Calculated properties

r²SCAN predicts that TiRh in Cmmm, no. 65 has an ε<sub>1</sub> at 633 nm of 0.93 and a dielectric loss factor ε″ at 633 nm wavelength of 25.